Task: estimate the ωB97X-D3(BJ) result for gaseous TaCpCl4 (name: tetrachloro(cyclopentadienyl)tantalum).
Answer: length of the shortest bond between central Ta and ligand C 2.395 Å, maximum Ta–C distance (central atom to ligand) 2.419 Å, centre-to-ligand Ta–Cl distance 2.349 Å, minimum Cl-Ta-Cl angle 84 deg, largest Cl–Ta–Cl bond angle 142 deg and minimum Cl–Ta–Cp angle 109 deg

Task: estimate the PBE0-D3(BJ) result for gaseous TaH3Cp2.
Answer: closest tantalum-carbon contact between central atom and ligand 2.372 Å, longest distance from the central Ta to a coordinated C 2.39 Å, closest tantalum-hydrogen contact between central atom and ligand 1.741 Å, longest distance from the central Ta to a coordinated H 1.755 Å, IAO partial charge of the central Ta atom 0.73 e and atoms-in-molecules (AIM) charge of the central Ta 1.89 e

Q: What does ωB97X-D3(BJ) give for gaseous TaEtCl⁺ (triplet, rearranged, cation of: chloro(ethyl)tantalum)?
A: The shortest d(Ta–C) is 2.070 Å and the Ta–Cl distance is 2.212 Å.

Q: What does r²SCAN give for TaC (tantalum carbide) (Fm-3m) (in tension along [100], other stresses relaxed) (remark: past the first instability in r2SCAN)?
A: The d_min(Ta–C) at peak stress (neighbor pairs of the unstrained lattice) is 2.19 Å and the length of the longest original Ta–C bond at the stress maximum is 2.57 Å.